Simulation summary

compound  space group  case  method  result
Au$_2$HfPd  Pmmn, orthorhombic  -  DFT (r2SCAN)  field gradient Vzz (Au) -5.18 ×10²¹ V/m²; field gradient's asymmetry (Au) 0.87; quadrupole coupling size (Au) 68.5 MHz; highest NQR line (Au) 38.3 MHz
AuPdSr  C2/m, monoclinic  197Au Mössbauer spectrum  DFT (r2SCAN)  quadrupole splitting (Au) 1.47 mm/s; field gradient Vzz (Au) 13.8 ×10²¹ V/m²; field gradient's asymmetry (Au) 0.06